Calculated properties

bare Cu(111) against SiOCH (modelled by methylated amorphous SiO₂ with 2.8 Si-CH₃ and 1.4 OH per nm²), initial uptake of RuO4 after the inhibitor hexafluoroacetylacetone (enol) (100 Pa; a layer with a one-molecule gap in each cell wherever it stays), precursor pressure at the surface 10 Pa / transition-state theory on optB88-vdW//r2SCAN+rVV10 (no better than guessing on published processes) (remark: r2SCAN+rVV10 missed its lab check on sticking probabilities; first steps on ideal surfaces, not a film's selectivity; one patch of a glass that a learned potential made; the slab may have a lower form; this approach missed its lab check on selectivity; uptake on Cu(111) may be too high; uptake on SiOCH may be too low) / log10 of the uptake rate on Cu(111) over that on SiOCH (150 °C): 12.0 / log10 of the uptake rate on Cu(111) over that on SiOCH (250 °C): 10.5 / log10 of the uptake rate on Cu(111) over that on SiOCH (350 °C): 9.5